Computed values

* Au7Ag5 (C2/m), (010)-oriented surface, d_slab = 8.6 Å: LDA vacuum work function 4.87 eV
* GeSeTe (P3m1), 2D form, number of layers: 1: rMS-RPBEl (remark: doubtful) vacuum work function 5.05 eV
* Nb5Mo4Ru (P4/mmm), (110)-oriented surface, d_slab = 9.0 Å: r2SCAN vacuum work function 4.49 eV
* BaNiSi (Cmce), (001) surface, 11.3 Å film: PBEsol vacuum work function 3.94 eV
* Ag2CuAl2 (Imm2), (010) surface, 3.8 Å film: SCAN+rVV10 vacuum work function 4.17 eV
* WRuNi2 (I-4m2), (100)-oriented surface, d_slab = 5.5 Å: PBEsol vacuum work function 4.78 eV
* Pt2NiCuAl6 (P3m1), (11-20)-oriented surface, d_slab = 6.2 Å: r2SCAN vacuum work function 4.77 eV
* Zr2NiCu (P21/m), (100)-oriented surface, d_slab = 9.9 Å: r2SCAN vacuum work function 3.87 eV
* Sr2CoReO6 (P21/c), (010) surface, 8.3 Å film: r2SCAN (remark: not the ground state; doubtful) vacuum work function 4.34 eV
* ScAu2Zn (Fm-3m), (110) surface, 4.6 Å film: HISS vacuum work function 4.18 eV
* Zr6AuAg (I4/mmm), (100)-oriented surface, d_slab = 4.5 Å: r2SCAN vacuum work function 3.88 eV
* Pt3In (I4/mmm), (100)-oriented surface, d_slab = 4.1 Å: r2SCAN vacuum work function 4.99 eV